DFT results

When Ti incorporated on the Zr sublattice next to an O monovacancy (TiZr–VO) in baddeleyite (O2Zr) (charge 0, spin 1, on the O site with 3 Zr at a mean 2.09 Å, about C1 symmetry, nucleus: O with 4 Zr at 2.13 to 2.31 Å, 6.09 Å from the atom with the most spin) is calculated with DD-PBE0 on HSE06 geometries, the ¹⁷O isotropic hyperfine coupling constant is -5.55 MHz, the anisotropic part b of the ¹⁷O hyperfine interaction (A∥ = a_iso + 2b) is -0.58 MHz, the CQ(¹⁷O) is -0.97 MHz and the integrated spin magnetization in the atom's Voronoi volume is 0.008 electrons.
We ran HSE06 on Lu incorporated on the Hf sublattice next to an O monovacancy (LuHf–VO) in monoclinic HfO2 (charge 0, spin 1/2, on the O site with 3 Hf at a mean 2.08 Å, about C1 symmetry, nucleus: O with 3 Hf at 2.10 to 2.26 Å and 1 Lu at 2.27 Å, 4.48 Å from the atom with the most spin) and found that its ¹⁷O isotropic hyperfine coupling constant is -10.4 MHz, its anisotropic part b of the ¹⁷O hyperfine interaction (A∥ = a_iso + 2b) is -3.73 MHz, its CQ(¹⁷O) is 1.52 MHz, its quadrupolar asymmetry parameter ηQ is 0.22, its integrated spin magnetization in the atom's Voronoi volume is 0.050 electrons and its integrated s spin density inside the atomic PAW sphere is 0.001 electrons.
We ran PBEsol on HSE06 geometries on Sr incorporated on the Ga sublattice (SrGa) in β-Ga2O3 (C2/m) (charge +2, spin 3/2, on the Ga site with 6 O at a mean 2.00 Å, about Cs symmetry, nucleus: O with 2 Ga at 1.87 Å and 1 Sr at 2.34 Å, 3.82 Å from the atom with the most spin) (remark: a lower, rearranged state exists; a state with opposed spins is lower; the ground state is unsure) and found that its ¹⁷O isotropic hyperfine coupling constant is -20.1 MHz, its anisotropic part b of the ¹⁷O hyperfine interaction (A∥ = a_iso + 2b) is -23.2 MHz and its integrated spin magnetization in the atom's Voronoi volume is 0.448 electrons.
We ran HSE06 on Ge incorporated on the Al sublattice next to Si incorporated on the Al sublattice (GeAl–SiAl) in α-Al2O3 (R-3c) (charge +1, spin 1/2, about C1 symmetry, nucleus: O with 3 Al at 1.84 to 1.94 Å and 1 Ge at 2.14 Å, 2.14 Å from the atom with the most spin) (remark: this charge is never the stable one) and found that its ¹⁷O isotropic hyperfine coupling constant is -70.4 MHz, its anisotropic part b of the ¹⁷O hyperfine interaction (A∥ = a_iso + 2b) is -12.7 MHz, its CQ(¹⁷O) is 2.49 MHz, its quadrupolar asymmetry parameter ηQ is 0.41, its integrated spin magnetization in the atom's Voronoi volume is 0.078 electrons and its integrated s spin density inside the atomic PAW sphere is 0.008 electrons.